First-principles data

compound  case  functional  remark  band position (harmonic approximation) [cm-1]
α-cristobalite SiO2(101) with a single-silanol density of 4.9 nm⁻²  loss peak (mostly the O-H stretch of OH bonded to Si) in the infrared difference spectrum (after less before, reacting groups only, field normal to the surface, 20 cm-1 line width) of the step O-SiMe3* + Sn(NMe2)4 → O-Sn(NMe2)3* + SiMe3(NMe2) (earlier: SiMe3(NMe2) binds at O-H and loses NMe2 as HNMe2), 1.6 nm² supercell  r2SCAN+rVV10  such values missed their lab check in r2SCAN+rVV10; the product may have lower forms  3783